First-principles data

| Formula | Space group | Functional | E_f [eV per atom] |
|---|---|---|---|
| Na₂CaTiO₄ | No. 121 | DFT (r2SCAN) | -2.7 |